[HSE06] ZB InP, phosphorus-carbon pair (P_In–C_P), charge 0, spin 1/2, about Cs symmetry, nucleus: P with 1 C at 1.79 Å and 2 P at 2.37 to 2.38 Å, part of the defect, 2.6 Å from the atom with the most spin (remark: the isotropic part lacks core polarization): ³¹P HFC A_xx (principal value of smallest magnitude) = 2256 MHz, middle principal phosphorus-31 HFC value by magnitude = 2270 MHz, largest-magnitude eigenvalue of A(³¹P) = 2389 MHz